Calculations on the reaction AlH(Me-amd)* → AlH* + Me-amd* on Al/Cu-terminated θ-CuAl2(101) (Me-amd: N,N'-dimethylacetamidinate) with RPBE//rev-vdW-DF2 (remark: this method puts whole depositions too far uphill) yield an energy change of the surface reaction, each species adsorbed on its own of 0.18 eV.

Calculations on the complexation equilibrium [Cu(H2O)4]⁺ + C9H6NO⁻ ⇄ [Cu(C9H6NO)(H2O)] + 3 H2O in water (ligand, in any protonation state: 8-hydroxyquinolinate) with r2SCAN-D4/SMD//B3LYP-D4 with 12 explicit outer waters (remark: the same calculation in ωB97M-V/SMD missed its lab check; the method's mean absolute error on like measurements is 2.9 log units) yield a log K for binding at 25 °C of 10.3.

With B2GP-PLYP-D3(BJ)//ωB97X-D3(BJ), we obtain for the gas-phase ion-pair formation e⁻ + P(NEtMe)2(OH) → P(NEtMe)(OH)⁻ + NEtMe⁺ (rearranged) + e⁻ (remark: not checked against measurements) a 0 K thermochemical limit for the reaction of 7.71 eV.

Calculations on the Mg-Mg pair (Mg_Si–Mg_Si) in 4H-CSi [#186] (Si h site and Si k site, spin polarization 3 μB at q=-1, 2 μB at q=-2, metastable atomic arrangement at q=-2) with HISS (remark: the spin is unsure; the pair isn't bound at some charges; from an extrapolated curve; such barriers missed their lab check, and real ones can be far lower) yield a classical electron capture barrier at charge -1 from the configuration coordinate diagram of 1.43 eV and a classical barrier to hole trapping by the defect in charge state -2, from configuration-coordinate curves of 0.55 eV.